hexagonal AuN2SbTi4 (#187) by r2SCAN meta-GGA -> a 3.132 Å, c 13.10 Å
orthorhombic Cd2HgTe3 (#31), (100)-oriented surface, 9.2 Å thick film by optB88-vdW -> conduction band minimum below the vacuum level 4.05 eV
orthorhombic ordered MoS0.5Se1.5 (#25), point defect Cr_{Mo} (site 3 of 4), 1/8 substitution by HSE06 hybrid DFT (remark: doubtful: it includes the strain energy of another functional's geometry) -> substitutional energy 2.14 eV
tetragonal Co4Cr (#87), (001)-oriented surface, 6.9 Å thick film by r2SCAN meta-GGA (remark: doubtful: the cells may be in different spin or electronic states, so their differences needn't come from the stated change) -> density of states within about 0.2 eV of the Fermi energy 0.889 states/eV per atom, spin polarization ratio near the Fermi energy -32.82 %, largest single-site spin moment (m_max) 3.577 μB
cubic CoMo3 (#223) by DFT (PBEsol) -> density of states within about 0.4 eV of the Fermi energy 1.160 states/eV per atom, spin polarization ratio near the Fermi energy -13.44 %, Voigt–Reuss–Hill shear modulus 119.5 GPa, polycrystalline Young's modulus (Hill) 312.7 GPa, c11 512.5 GPa, c12 151.6 GPa
rhombohedral CoPd2Sc4Zn (#166), point defect V_{Co}^{0}, pure-element reservoirs, 32-atom supercell by BEEF-vdW (remark: doubtful: it includes the strain energy of another functional's geometry) -> E_f 1.22 eV
In7AlAs8 (R3m), neutral As vacancy (site 8 of 8), 48-atom cell by r2SCAN+D3(BJ)-ATM (remark: doubtful: the moment doesn't fit the electron count, so bands are partly filled on this k-mesh) -> computed electronic gap between occupied and empty levels 0.000 eV
orthorhombic SSeW (#51), nanosheet, number of layers: 2 by HSE12s -> effective mass of electrons 0.38 m_0